Computed values

Calculations on ZrCoSn in F-43m with r²SCAN yield an electrons per atom (filled shells, Zr 4d) of 3.1, a band centre from the Fermi level (filled shells, Zr 4d) of -1.84 eV, an electrons per atom (filled shells, Co 3d) of 7.8, a band centre from the Fermi level (filled shells, Co 3d) of -1.97 eV, an electrons per atom (filled shells, Sn 5s) of 1.4 and a band centre from the Fermi level (filled shells, Sn 5s) of -7.75 eV.

With r²SCAN, we obtain for Mn3Ni2Si in Fd-3m an electrons per atom (filled shells, Mn 3d) of 5.6, a band centre from the Fermi level (filled shells, Mn 3d) of -3.20 eV, an electrons per atom (filled shells, Ni 3d) of 8.9, a band centre from the Fermi level (filled shells, Ni 3d) of -2.54 eV, an electrons per atom (filled shells, Si 3p) of 3.4 and a band centre from the Fermi level (filled shells, Si 3p) of -4.58 eV.